## tetragonal TaC in I4/mmm, tetragonal, point defect V_Ta^{×}, under -1.6% of biaxial strain in the (001) plane, 32-atom cell
r2SCAN meta-GGA results
density of states within about 0.4 eV of the Fermi level: 0.296 states/eV per atom

## HfMoCN in P3m1
MACE-MPA-0 (machine-learned potential) results
bulk modulus: 259 GPa